CuZnO2 (P-4m2, tetragonal) | DFT-LDA | formation energy -1.13 eV per atom
In3P2As (I-4m2), +1.6% biaxial strain in the (100) plane | PET-OMat-S (machine-learned potential) | energy relative to the unstrained cell 4.840 meV/atom | mean in-plane stress, positive in tension 1.731 GPa
Ba2ScTaO6 (P4/mmm, tetragonal) | DFT (r2SCAN) | volume 14.1 Å³ per atom
W3ReS2Se6 (P3m1) | GFN1-xTB (tight binding) (remark: doubtful: it relaxed to a cell whose proportions differ from the given one's by over 8%) | volume 18.4 Å³ per atom
AgYF2I2 (R3m, rhombohedral) | PBE+D3(BJ) | volume 26.7 Å³ per atom
AlInN2 (P4/nmm) | DFT (PBE) | volume 11.0 Å³ per atom
AlSbP2I2 (P2/m, monoclinic) | PET-MAD-S 1.6 (machine-learned potential) (remark: doubtful: it relaxed to a cell whose proportions differ from the given one's by over 8%) | lowest optical phonon at the zone centre (negative if imaginary) -33.72 cm⁻¹
Ta2NbVO10 (Pmm2, orthorhombic) | DFT (r2SCAN) | volume 12.0 Å³ per atom
ordered TiS1.5Se0.5 (P3m1, trigonal), (0001) biaxial strain, ε = +1.5% | rev-vdW-DF2 | strain normal to the (0001) plane -0.929 %
Cu2TlSe2 (I4/mmm, tetragonal) | TPSS | density of states within about 0.2 eV of the Fermi level 0.468 states/eV per atom
Li4EuPt (Pmma, orthorhombic) | PBE+U | largest spin moment on one atom 6.780 μB
RuCo2Cu (Cm, monoclinic), (100) biaxial strain, ε = -3% | DFT (PBE) (remark: doubtful) | density of states within about 0.2 eV of the Fermi level 1.049 states/eV per atom | mean in-plane stress, positive in tension -16.20 GPa
CrW2CN2 (Amm2, orthorhombic), [100] axis strained uniaxially by -0.5% | DFT (PBEsol) | density of states within about 0.2 eV of the Fermi level 0.465 states/eV per atom | energy relative to the unstrained cell 0.699 meV/atom | uniaxial stress, positive in tension -4.485 GPa
MnFeAs (P4/nmm, tetragonal), +1.5% biaxial strain parallel to (001), zero out-of-plane strain | PET-OMat-S (machine-learned potential) | energy relative to the unstrained cell 3.830 meV/atom | mean in-plane stress, positive in tension 2.992 GPa
half-Heusler TiNiSn | DFT-LDA | calculated smallest direct gap 1.199 eV
ordered In0.5Al0.5P (P-4m2, tetragonal), [110] axis strained uniaxially by -0.5% | GW (G0W0 from PBE) | calculated smallest direct gap 2.283 eV [experiment: In0.5Al0.5P (alloy, F-43m): smallest direct gap = 2.61 eV (film, 6e+17 carriers per cm³, p-type cladding layer in laser structure, photoreflectance)]